Simulation summary

1. MnHgTe<sub>3</sub>O<sub>12</sub>(001) slab [P2, #3]: learned potential, on a structure that it relaxed and DFT didn't H<sub>2</sub>O adsorption energy from a machine learning potential (structure relaxed with that potential, not DFT) -1.09 eV, NH<sub>3</sub> adsorption energy from a machine learning potential (structure relaxed with that potential, not DFT) -1.80 eV, H<sub>2</sub>O adsorption energy minus NH<sub>3</sub> adsorption energy from a machine learning potential on its own optimised structure without DFT reoptimisation 0.71 eV
2. Pt<sub>16</sub>Co<sub>8</sub>BP<sub>3</sub>(001) slab [P4/mmm, #123], slab: large: learned potential, on a structure that it relaxed and DFT didn't H<sub>2</sub>O adsorption energy from a machine learning potential (structure relaxed with that potential, not DFT) -0.49 eV, NH<sub>3</sub> adsorption energy from a machine learning potential (structure relaxed with that potential, not DFT) -1.32 eV, H<sub>2</sub>O adsorption energy minus NH<sub>3</sub> adsorption energy from a machine learning potential on its own optimised structure without DFT reoptimisation 0.83 eV
3. IrPt [C2/m], (31-3) surface, slab: large: learned potential, on a structure that it relaxed and DFT didn't H<sub>2</sub>O adsorption energy from a machine learning potential (structure relaxed with that potential, not DFT) -0.52 eV, NH<sub>3</sub> adsorption energy from a machine learning potential (structure relaxed with that potential, not DFT) -1.35 eV, H<sub>2</sub>O adsorption energy minus NH<sub>3</sub> adsorption energy from a machine learning potential on its own optimised structure without DFT reoptimisation 0.83 eV